Formula; Symmetry; Case; Theory; Remark; Result
Ba₃Hf₂O₇; No. 139; (001) facet; DFT (r2SCAN); -; surface formation energy 0.57 J m-2
Ti3ZnC2; P63/mmc; (0001) surface; DFT (r2SCAN); -; surface formation energy 1.77 J m-2
Ga₂Mg₇Pd₂; No. 12; (001) facet; DFT (r2SCAN); -; E_vac − E_F 3.59 eV
Ge3Te4; R-3m; temperature: 300; HSE06+D3; -; "4-phonon scattering normalised by total scattering for heat-transporting modes at room temperature (phonon Boltzmann equation, HSE06 hybrid DFT) 7.7 %; phonon MFP at 50% of cumulative κ_L at room temperature from the HSE06 Boltzmann transport equation 13.9 nm"
CdMg₄Se₅; No. 82; -; hybrid DFT (HSE06); -; calculated band gap 3.20 eV
Ge₂Ir₂La; No. 129; (112) facet; DFT (r2SCAN); -; surface formation energy 1.33 J m-2
Ag₂MgSiTe₄; No. 121; (001) facet; r²SCAN+rVV10; -; ionization potential (IP) 5.17 eV
Ba₂IrO₆Si; No. 225; -; DFT (r2SCAN); the magnetic order is undecided; magnetic moment 0.10 μ_B/atom
Cr₅Se₈Zn; No. 216; -; DFT (r2SCAN); -; "volumetric mass density 5.38 g cm⁻³; energy relative to competing phases 27 meV/atom; cohesive energy E_c 3.62 eV per atom; electronic density of states at the Fermi level N(E_F) 0.40 per eV per atom"
Ga₄O₁₁Y₄; No. 1; -; r²SCAN+rVV10; -; mean atomic volume 11.5 Å³/atom
BiZr; No. 63; -; DFT (r2SCAN); -; "volumetric mass density 9.82 g cm⁻³; energy relative to competing phases -50 meV/atom; cohesive energy E_c 4.46 eV per atom; electronic density of states at the Fermi level N(E_F) 0.62 per eV per atom"
N₅Sr₂W₂; No. 12; gap: HSE06, wavelength: 365, period: 100, width: 30, height: 150; r²SCAN, with independent particles; -; "film n at 365 nm 2.76; thin-film extinction coefficient (k) at λ = 365 nm 0.69"
ThCoC2; Amm2; -; DFT (r2SCAN); -; "E_p,mid/E_p,max of the three principal plasma energies 0.87; solar absorption efficiency of a flat surface 55 %; T_vis (daylight, 200 nm thick film) 0.00 %; localized surface plasmon resonance quality factor −ε_1/ε_2 at 555 nm 0.00; optical reflectivity at a wavelength of 555 nm 45 %; polarization-dependent reflectance difference (555 nm) 11 points"
MnO₆Si₂Zn; No. 15; -; Boltzmann equation in the hybrid HSE06; without scattering by spins; "lattice thermal conductivity anisotropy ratio κ_max/κ_min at room temperature (BTE, HSE06) 2.44; smallest principal value of the HSE06 BTE lattice thermal conductivity tensor at room temperature 2.68 W m⁻¹ K⁻¹; HSE06 lattice thermal conductivity κ_lat at room temperature, averaged over x, y and z 4 W m⁻¹ K⁻¹"
Al₃FeSc₄; No. 229; -; DFT (r2SCAN); -; mean atomic volume 18.7 Å³/atom
PrGa3(BO3)4; R32; -; hybrid DFT (HSE06); 4f levels left out; calculated band gap 6.60 eV